DFT results

1. monoclinic HfO$_2$, $\mathrm{W_{Hf}}$–$\mathrm{Al_{Hf}}$ center, charge 0, spin 1/2, about C1 symmetry, nucleus: O with 1 W at 1.99 Å and 2 Hf at 2.09 to 2.15 Å, 1.99 Å from the atom with the most spin: HSE06 hybrid DFT isotropic hyperfine parameter a for ¹⁷O -0.96 MHz, electron–nuclear dipolar coupling constant T for ¹⁷O (A∥ = A$_{iso}$ + 2T) -4.68 MHz, ¹⁷O NQCC -2.98 MHz, EFG asymmetry (V$_{xx}$ − V$_{yy}$)/V$_{zz}$ 0.53, local spin population from Voronoi analysis 0.032 electrons, p-orbital spin population in the atom's PAW sphere 0.009 electrons